Calculations on the (011) surface plane of monoclinic CGe7In8O28 (space group Pm) with DFT (r2SCAN) yield a surface energy of 1.12 J/m2.

With r2SCAN+rVV10, we obtain for the (101) surface plane of L10 silver antimony telluride a surface energy of 0.44 J/m2.

Calculations on the (101) surface plane of triclinic O47Pb16PtZr16 (space group P1) with DFT (r2SCAN) (remark: perhaps lowered by a distortion) yield a surface energy of 0.83 J/m2.

With DFT (r2SCAN), we obtain for the (20-23) surface plane of hexagonal C2HfMo (space group P63/mmc) a surface energy of 2.82 J/m2.

With DFT (r2SCAN), we obtain for the (14-50) surface plane of rhombohedral CuS14TlZn12 (space group R3) a surface energy of 0.54 J/m2.

Calculations on the (10-13) surface plane of hexagonal Ru3W (space group P63/mmc) with DFT (r2SCAN) yield a surface energy of 2.91 J/m2.

Calculations on the (20-23) surface plane of hexagonal N2TaV (space group P-6m2) with DFT (r2SCAN) yield a surface energy of 3.09 J/m2.

With DFT (r2SCAN), we obtain for the (10-11) surface of Ag3CrGe12Te16 (space group R3m) a surface energy of 0.34 J/m2.

With DFT (r2SCAN), we obtain for the (10-10) surface plane of hexagonal B2Ni7Sc3 (space group P63/mmc) (spin polarization neglected) a surface energy of 2.14 J/m2.

Calculations on the (011) surface plane of mcbirneyite (copper(II) orthovanadate) with r2SCAN+U+rVV10 yield a surface energy of 0.86 J/m2.

Calculations on the (001) surface of PbMg2O4 (space group P4122) with DFT (r2SCAN) (remark: may be polar) yield a surface energy of 1.41 J/m2.

With r2SCAN+rVV10, we obtain for the (11-2) surface plane of monoclinic CaGaGeO6Y (space group P21) a surface energy of 1.68 J/m2.